crystal & symmetry & system & theory & remark & result \\
\hline
InGa3AsSb3 & Cm & - & HISS+SOC & - & theoretical band-gap energy 0.00 eV \\
Mg$_2$AsN$_3$ & Cmc2$_1$ & - & r²SCAN & - & theoretical band-gap energy 3.26 eV \\
In$_3$Sn & I4/mmm & - & DFT-LDA & - & atomic volume 25.0 Å3/atom \\
Sr$_2$N$_2$Cl & C2/c & - & HSE & - & incompressibility 46 GPa \\
TiW$_2$C$_2$ & Immm & - & r²SCAN & - & ρ 12.44 g/cc; nearest-neighbor distance averaged over all atoms 2.109 Å; a-axis length 3.017 Å; lattice constant b 4.282 Å; c-axis lattice parameter 9.083 Å; average distance from the W site to its 4 nearest neighbors 2.124 Å \\
NaAsS2 & C2/c & - & DFT-LDA & - & formation energy from the elements -0.69 eV/atom \\
AuZn & P$\bar{6}$m2 & - & GGA-PBEsol & - & lowest q = 0 optical phonon frequency ν$_{opt}$ (minus sign if imaginary) 147.2 cm-1 \\
YAgO$_2$ & P6$_3$/mmc & at 4 GPa & r²SCAN & - & static ε$_r$ 9.5 \\
LiVCoAl & F$\bar{4}$3m & - & B1WC & - & atomic volume 11.4 Å3/atom \\
BaCaAuGa & R3m & - & GGA-PBEsol & - & lowest q = 0 optical phonon frequency ν$_{opt}$ (minus sign if imaginary) 64.36 cm-1; ab-plane electron-phonon resistivity at 300 K 48.80 micro-ohm cm; c-axis resistivity due to electron-phonon scattering at 300 K 87.27 micro-ohm cm; electron-phonon coupling constant λ 0.375; electronic mean free path at T = 300 K 4.971 nm \\
ordered Sn$_{0.2}$Ge$_{0.8}$ & R3m & -0.8% uniaxial strain along [0001] & GGA-PBEsol & - & atomic volume 25.0 Å3/atom \\
ordered Mg$_{0.2}$Cd$_{0.8}$Te & I$\bar{4}$m2 & -1% biaxial strain in the (001) plane & TASK & - & theoretical E$_g$^dir 2.255 eV \\
θ-Al2O3 & C2/m & -0.5% uniaxial strain along [010] & r²SCAN & - & maximum first-shell Al–neighbour separation r$_{max}$ 1.993 Å; mean transverse strain ε$_{trans}$ 0.110 % \\
BeZn3S4 & R3m & - & PBE0 & - & theoretical band-gap energy 4.51 eV \\
Ti3Fe2Zn & P4/mmm & at 7.5 GPa & DFT-LDA & - & atomic volume 12.4 Å3/atom \\
CaMg$_2$S$_3$ & Immm & - & r2SCAN+D4 & - & hole effective mass (harmonic mean over directions) 0.572 m_0 \\
MgZnAl & P-62m & - & HSE & - & formation energy from the elements -0.04 eV/atom \\
InGaZnO$_4$ & R3m & +1.5% uniaxial strain along [1-100], other dimensions held & r²SCAN & - & energy difference ΔE with respect to the unstrained lattice 2.139 meV atom⁻¹; σ (uniaxial, tension positive) 3.882 GPa \\
Sc$_4$TiVPt$_6$ & C2/m & - & PET-OMat-S (machine-learned potential) & - & incompressibility 142 GPa \\
NaLaVO$_4$ & P4/nmm & -0.75% uniaxial strain along [001] & GGA-PBEsol & not the ground state & atomic volume 12.5 Å3/atom \\
InSiCN & P3m1 & - & PET-OMat-S (machine-learned potential) & - & formation energy from the elements -0.06 eV/atom \\
Nb$_5$Ni & Cmmm & +2% biaxial strain in the (001) plane & MACE-MPA-0 (machine-learned potential) & without LO-TO splitting & ω$_{max}$(Γ) 204 cm-1 \\
Hf$_3$ZrCN$_2$ & I4mm & on the lattice of Hf3NbCN2 & optB88-vdW & - & DOS within ~0.2 eV of E$_F$ 0.490 states/eV per atom \\
KLiSnS$_2$ & C2/m & at 4 GPa & DD-RSH-CAM & - & theoretical E$_g$^dir 3.162 eV \\